DFT results

| Formula | Symmetry | Theory | Average nearest-neighbor distance at the 12-coordinate Ni site [Å] |
|---|---|---|---|
| Pd6Ni intermetallic | C2/m, monoclinic | DFT-r2SCAN | 2.717 |